Crystal, Space group, Method, Result, measured
C9H19Cl2N3O5Pt, No. 2, r2SCAN+rVV10, energy above hull 198 meV/atom; cohesive energy 4.33 eV/atom; density 2.33 g/cm³; formation energy with spin-orbit coupling -0.453 eV/atom, -
C4H14GaN, No. 62, r2SCAN+rVV10, quadrupole coupling size (Ga) 70.8 MHz; highest NQR line (Ga) 35.4 MHz, -
PdCoLa2N, No. 123, r2SCAN, quadrupole coupling size (Co) 85.4 MHz; highest NQR line (Co) 18.2 MHz; field gradient Vzz (N) 0.26 ×10²¹ V/m²; field gradient's asymmetry (N) 0.31; quadrupole coupling size (N) 0.127 MHz; highest NQR line (N) 0.105 MHz, -
Cu3NiLa2Si4, No. 115, r2SCAN, permittivity at 633 nm (ε1) 0.83; permittivity at 633 nm (ε2) 15, -
Al4Cu4La3, No. 217, r2SCAN, states at the Fermi level 0.58 per eV per atom, -
Na2RbCsBr4, No. 10, r2SCAN+rVV10, energy of formation -1.86 eV per atom, -
C16H15BrN2OS2, No. 2, r2SCAN+rVV10, distance to the next valence band 0.15 eV, -
YLaAs2, No. 166, r2SCAN+rVV10, volume 26.9 Å³ per atom, -
RuCa2K3O6, No. 12, r2SCAN, mean Bader charge (K) 0.81 e; mean Bader charge (Ca) 1.55 e; mean Bader charge (Ru) 2.05 e; mean Bader charge (O) -1.26 e, -
MgSrSe2, No. 166, r2SCAN+rVV10, bulk over shear modulus 1.73; longitudinal sound speed 4.69 km/s; transverse sound speed 2.68 km/s; mean sound speed 2.98 km/s; Debye temperature 303 K; minimum lattice thermal conductivity 0.65 W/(m K), -
NpRhSrO6, No. 163, r2SCAN, field gradient Vzz (Sr) -7.31 ×10²¹ V/m²; field gradient's asymmetry (Sr) 0.00; quadrupole coupling size (Sr) 53.9 MHz; highest NQR line (Sr) 8.98 MHz; field gradient Vzz (Rh) -3.96 ×10²¹ V/m²; field gradient's asymmetry (Rh) 0.00, -
C10H15Br2Cl3O, No. 4, r2SCAN+rVV10, electron density of states mass 5.3 m_e; effective density of conduction states at 300 K 3e+20 per cm³; distance to the next conduction band 0.07 eV; hole mass 24 m_e; hole density of states mass 11 m_e; effective density of valence states at 300 K 8.6e+20 per cm³, -
InMnK2Br6, No. 2, r2SCAN+U+rVV10, energy above hull 59 meV/atom; density 3.88 g/cm³, -
InIr2U2, No. 127, r2SCAN, net moment 0.00 μB per atom, -
Ga4AuPd3, No. 146, r2SCAN, states at the Fermi level per eV per atom of its element (Pd 4d) 0.12; states at the Fermi level per eV per atom of its element (Au 5d) 0.062; states at the Fermi level per eV per atom of its element (Ga 4s) 0.069; states at the Fermi level per eV per atom of its element (Ga 4p) 0.14, -
Na3LiHf2Te6, C2/m, r2SCAN+rVV10, "electrons per atom (filled shells, Hf 5d) 2.7; electrons per atom (filled shells, Te 5s) 1.8; band centre from the valence band top (filled shells, Te 5s) -10.70 eV; electrons per atom (filled shells, Te 5p) 4.8; band centre from the valence band top (filled shells, Te 5p) -2.25 eV", -
InIr4La8, No. 12, r2SCAN, nearest neighbours (La–Ir) 2.81 Å; nearest neighbours (La–In) 3.51 Å, -
Sc4GaSnC2, P-6m2, r2SCAN, reflectance (450 nm) 40 %; reflectance (550 nm) 53 %; reflectance (633 nm) 55 %; reflectance (650 nm) 55 %, -
O, No. 136, r2SCAN+rVV10, energy above hull 0.0 meV/atom; cohesive energy 2.93 eV/atom; density 1.78 g/cm³, "O (solid): cohesive energy = 2.6 eV per atom (0 K); O2 (γ, cubic, Pm-3n): density = 1.32 g/cm³ (48 K, X-ray)"
svyatoslavite (Al2CaSi2O8), -, r2SCAN, nearest neighbours (Si–O) 1.60 Å; nearest neighbours (Al–O) 1.72 Å; nearest neighbours (Ca–O) 2.36 Å, -
YCr(PO4)2, P-3m1, r2SCAN+U, mean Bader charge (Y) 2.36 e; mean Bader charge (Cr) 2.02 e; mean Bader charge (P) 3.91 e; mean Bader charge (O) -1.52 e, -
Mg2Hf4Zr, Cmmm, r2SCAN, volume 23.1 Å³ per atom, -
MgSrCl4, No. 88, r2SCAN+rVV10, distance to the next valence band 0.00 eV, -
La2Ag3Zn4Al, P-4m2, r2SCAN, states at the Fermi level per eV per atom of its element (La 5d) 1.43; states at the Fermi level per eV per atom of its element (La 4f) 0.13; states at the Fermi level per eV per atom of its element (Ag 4d) 0.061; states at the Fermi level per eV per atom of its element (Zn 3d) 0.010; states at the Fermi level per eV per atom of its element (Al 3p) 0.64, -